Computed values

crystal & symmetry & system & functional & remark & result \\
\hline
cubic In2O3 & - & Al–Hf complex (Al_In–Hf_In), net charge +1, on 6-fold In (In–O distance 2.18 Å) and 6-fold In (In–O distances 2.13 to 2.23 Å) sites & r2SCAN meta-GGA & such values missed their lab check & initial-state O 1s core-level binding energy shift relative to the pristine crystal for an atom 0.8 Å from the defect center 0.23 eV; initial-state O 1s core-level binding energy shift relative to the pristine crystal for an atom 2.4 Å from the defect center 0.09 eV; initial-state O 1s BE shift vs. pristine bulk (one atom at 2.5 Å from the defect center, lower-valued of 2 distinct environments there) 0.39 eV; initial-state O 1s core-level binding energy shift relative to the pristine crystal for an atom 2.5 Å from the defect center (higher value of 2 inequivalent site types at that distance) 0.50 eV; initial-state O 1s core-level binding energy shift relative to the pristine crystal for an atom 2.6 Å from the defect center 0.06 eV; initial-state O 1s core-level binding energy shift relative to the pristine crystal for an atom 2.9 Å from the defect center 0.12 eV \\
HfZrO4 & Pc, no. 7 & Ag-on-Hf substitution, polar orthorhombic phase, alternating Hf/Zr (001) layers, charge state -1 & r2SCAN meta-GGA & such values missed their lab check & initial-state O 1s core-level binding energy shift relative to the pristine crystal for an atom 2.7 Å from the defect center -0.58 eV; initial-state O 1s core-level binding energy shift relative to the pristine crystal for an atom 3.2 Å from the defect center -0.08 eV; initial-state O 1s core-level binding energy shift relative to the pristine crystal for an atom 3.6 Å from the defect center -0.13 eV \\